First-principles data

We ran r2SCAN on MnLaSi2 in Pnma, no. 62 and found that its Curie Weiss temperature is -98 K. In experiments on MnLaSi2 (TbFeSi2 type, Cmcm), the Curie-Weiss temperature is 395 K. When ZnGdKTe3 in Cmcm, no. 63 is calculated with r²SCAN+rVV10, the Curie Weiss temperature is -6.5 K. When CoScSb in P63mc, no. 186 is calculated with r2SCAN, the Curie Weiss temperature is 6.5 K, the magnon bandwidth is 112 meV and the fastest magnon speed is 18 km/s. When Cu3BiO4 in Pm-3n, no. 223 is calculated with r2SCAN, the Curie Weiss temperature is 46 K. We ran r2SCAN on Ga2Ir2FeTi2Mg in P-4m2, no. 115 and found that its Curie Weiss temperature is 15 K. When Mn3Ti3GeSi2 in P-62m, no. 189 is calculated with r2SCAN, the Curie Weiss temperature is 502 K. When In3Pd2Ti3 in Immm, no. 71 is calculated with r2SCAN, the Curie Weiss temperature is 129 K. We ran r2SCAN on Fe2YBaO5 in P4/mmm, no. 123 and found that its Curie Weiss temperature is -145 K.